First-principles data

Calculations on alpha-AgGaO2 (R-3m) (+4.5% shear strain between [11-20] and [0001]) with PBEsol+D3(BJ) yield a strain energy per atom of 0.986 meV per atom and a shear stress τ of 0.602 GPa.
Calculations on CaF6Ni (R-3, rhombohedral) (ε_[1-100] = +3%, uniaxial) with r2SCAN meta-GGA yield a strain energy per atom of 0.804 meV per atom and an applied uniaxial stress (σ > 0 for tension) of 0.658 GPa.
Calculations on AlCsH6NaRb (F-43m, cubic) ((001) in-plane biaxial strain of -1%) with SCAN yield a strain energy per atom of 0.685 meV per atom and an avg. in-plane stress (+ = tension) of -0.523 GPa.
Calculations on tetragonal AgInS2 ((001) in-plane biaxial strain of -1.5%) with PET-OMat-S (machine-learned potential) yield a strain energy per atom of 1.572 meV per atom and an avg. in-plane stress (+ = tension) of -0.662 GPa.
Calculations on MoSnW (I4/mmm, tetragonal) ((001) in-plane biaxial strain of +1%) with CHGNet 0.3.0 (machine-learned potential) yield a strain energy per atom of 1.258 meV per atom and an avg. in-plane stress (+ = tension) of 1.051 GPa.
With r2SCAN meta-GGA, we obtain for BrCl4IRb2Se (I4mm, tetragonal) ((110) in-plane biaxial strain of +2.4%) a strain energy per atom of 2.304 meV per atom and an avg. in-plane stress (+ = tension) of 0.446 GPa.
With GGA-PBEsol, we obtain for rutile GeO2 (ε_[001] = +0.8%, uniaxial) a strain energy per atom of 0.753 meV per atom and an applied uniaxial stress (σ > 0 for tension) of 3.202 GPa.
Calculations on GaAlNP (P3m1) (+4.5% uniaxial strain along [0001]) with HSE06 hybrid DFT yield a strain energy per atom of 24.27 meV per atom and an applied uniaxial stress (σ > 0 for tension) of 10.91 GPa.
With PET-MAD-S 1.6 (machine-learned potential), we obtain for KRb3Pt2H4 (P-4m2) (-2.4% uniaxial strain along [100], other dimensions held) a strain energy per atom of 1.728 meV per atom and an applied uniaxial stress (σ > 0 for tension) of -0.919 GPa.
Calculations on Ga3PSb2 (P3m1) (+1.5% shear strain between [0001] and [11-20]) with PET-OMat-S (machine-learned potential) yield a strain energy per atom of 0.456 meV per atom and a shear stress τ of 0.382 GPa.
Calculations on Li6S2Se (I4/mmm, tetragonal) ((001) in-plane biaxial strain of +1.5%) with GGA-PBEsol yield a strain energy per atom of 1.945 meV per atom and an avg. in-plane stress (+ = tension) of 1.285 GPa.
Calculations on Cs3TlF4 (R3m) (+2% biaxial strain in the (0001) plane, other dimensions held) with GGA-PBEsol yield a strain energy per atom of 3.008 meV per atom and an avg. in-plane stress (+ = tension) of 0.889 GPa.
Calculations on GeS2 (P42/nmc, tetragonal) (applied [100]–[001] shear of +2.4%) with r2SCAN+D3(BJ) yield a strain energy per atom of 0.447 meV per atom and a shear stress τ of 0.309 GPa.
Calculations on orthorhombic GaLaO3 ((001) in-plane biaxial strain of +0.75%) with CHGNet 0.3.0+D3(BJ) (machine-learned potential) yield a strain energy per atom of 0.972 meV per atom and an avg. in-plane stress (+ = tension) of 1.688 GPa.
With r2SCAN+D3(BJ), we obtain for Pb2CdI6 (P-31m) (-0.75% biaxial strain in the (0001) plane) a strain energy per atom of 0.506 meV per atom and an avg. in-plane stress (+ = tension) of -0.265 GPa.
Calculations on Ge3S5Se (Cm) (+2% biaxial strain in the (001) plane) with r2SCAN+rVV10 yield a strain energy per atom of 4.259 meV per atom and an avg. in-plane stress (+ = tension) of 1.599 GPa.